crystal	space group	system	functional	remark	result
rutile TiO₂	P4₂/mnm, #136	Rh replacing Ti, charge +1, spin 1, about Cs symmetry, nucleus: Rh with 6 O at 1.82 to 1.99 Å, part of the defect and with the most spin	HSE	transition-metal guests' couplings missed their lab check; the orbital term is left out, and may be large	isotropic ¹⁰³Rh hyperfine coupling a 37.6 MHz; anisotropic ¹⁰³Rh hyperfine constant b (A∥ = a + 2b) -10.3 MHz
α-cristobalite SiO2(101) with 4.9 single silanols per nm²	-	band of the rock of CH3 bonded to Si (the highest in wavenumber of 3 such; 3 modes per cell) at the reacting site before the step O-SiMe3* + HfCl4 → O-HfCl3* + SiMe3Cl (earlier: SiMe3(NMe2) binds at O-H and loses NMe2 as HNMe2), 1.6 nm² cell	GGA-PBEsol	not checked against measurements	out-of-plane IR intensity per cell 40 km/mol
ScCl₂(H₂O)–NHSc(OH)₂(H₂O) molecule in water	-	before reaction begins at the bond denoted by the dash	ωB97M-V/SMD//B3LYP-D4	-	Wiberg bond order between the central Sc and the leaving N 0.54; intrinsic atomic orbital partial charge on the central scandium atom 1.23 e; net atomic charge of the leaving N from IAO population analysis -1.03 e; highest occupied MO energy -10.532 eV; lowest unoccupied MO energy (orbital may be spatially diffuse) 0.423 eV
m-HfO₂	-	complex formed by Mg replacing Hf and W replacing Hf, most stable configuration of each charge state	DD-r2SCAN	not checked against measurements	(1-/0) level relative to the valence band maximum 3.65 eV; pressure coefficient of ε(0/-1) − E_V 20 meV/GPa; d[E_C − ε(0/-1)]/dP -12 meV/GPa
interstitial Mn atom in OSG (SiCOH) with two methyl groups per three Si atoms	-	defect charge 0, energetically preferred site of each cell, arithmetic mean over cells	r2SCAN+rVV10 on r2SCAN geometries	not checked against measurements; the glass is a bond-switching model	E_sol vs. bulk Mn 2.18 eV; insertion energy relative to an isolated Mn atom -1.28 eV
Si–N bond-breaking reaction between H₃PO₄ and Si(NH₂)₃-NH₂ (silicon nitride in the cluster approximation) under aqueous conditions	-	4 extra explicit H2O, [etchant] = 1 M, associative pathway	LC-ωPBE-D3(BJ)/SMD//B3LYP-D4	this method missed its lab check; in ωB97M-V/SMD it lies below a neighboring minimum, so is no barrier from that side	Gibbs free energy change at 25 °C from the isolated reactants to the third transition state (transfer of hydrogen) -82.3 kJ mol⁻¹
Mo(110)/wz-Al₀.₆₇Sc₀.₃₃N(0001)/Mo(110) heterostructure under short-circuit conditions	-	8 cation planes thick, ordered alloy with zigzag chains of the rarer cation, bcc Mo strained to fit the film, single domain, with Si in place of all the outermost cations at its top interface, polarized toward the top interface	PBEsol on r2SCAN+rVV10 geometries	the same calculation in HSE06 missed its lab check	n-type Schottky barrier with polarisation pointing away from the interface 0.80 eV; conduction-band offset from the electrode Fermi level (P toward the interface) 1.72 eV; hole injection barrier at the electrode from which the polarization points away 2.09 eV; p-type SBH (polarization into the interface) 1.17 eV
Cl/Au(111) (single adatom)	-	-	transition-state theory on r2SCAN+rVV10	this method missed its lab check on barriers; only a scale, as the barrier is under 3 kT	single-path hopping rate in the most favorable direction at 25 °C 2.4e+11 s⁻¹; single-path hopping rate in the most favorable direction at 100 °C 3.7e+11 s⁻¹; single-path hopping rate in the most favorable direction at 250 °C 6e+11 s⁻¹; single-path hopping rate in the most favorable direction at 400 °C 7.9e+11 s⁻¹